First-principles data

Calculations on a thin (100)-oriented layer of InPt2Ti2 (about 7 Å thick (on the ordered crystal's own axes), with Pd for the outermost Pt) with r2SCAN meta-GGA yield a work function of 4.01 eV.
Calculations on a neutral K interstitial in orthorhombic K2MnSe2 (space group Ibam) (30-atom cell) with r2SCAN meta-GGA (remark: not the ground state; doubtful: the moment doesn't fit the electron count, so bands are partly filled on this k-mesh) yield a net spin moment of the cell of 29.11 μB and a largest spin moment on one atom of 4.395 μB.